Formula  Space group  Case  Method  Electron affinity χ [eV]
(11-20)-oriented Cd2SeTe surface  P3m1  6.7 Å slab  DFT (PBEsol)  3.90